Simulation summary

- GdYNb2O8 (space group I-4m2): SevenNet-0 (machine-learned potential) bulk modulus B0 119 GPa